Computed values

At the HSE06 level, NaTi2Cl6 (space group C2/m, No. 12) shows a calculated E_g of 1.02 eV.